r2SCAN with semicore states run on amorphous InGaZnO4 of low density (4.75 g/cm³), In atom (bonded to 5 O at 2.08 to 2.26 Å), defect-free, quenched sample 7 (remark: such values missed their lab check, which had only other elements; a learned potential made the glass) finished: ¹¹⁵In C_Q = 244 MHz
harmonic transition-state theory on rev-vdW-DF2 run on the reaction HCl* → Cl* + H* on Si-terminated tetragonal MoSi2(112) precovered with 8.1 Cl per nm², 1.24 nm² cell (remark: this method missed its lab check on clean surfaces' barriers; the surface itself rearranges; the layer rearranges into a lower form than its reference; the layer has a lower arrangement that the search missed; counts from the reactant's rearranged layer; the top may be too high, as its layer is in a higher form than the reactant's; may include a further rebuilding of the surface) finished: log10 of the rate constant of the forward reaction in s⁻¹ at 200 °C = 3.0, log10 of the rate constant of the forward reaction in s⁻¹ at 300 °C = 4.4, log10 of the rate constant of the forward reaction in s⁻¹ at 400 °C = 5.4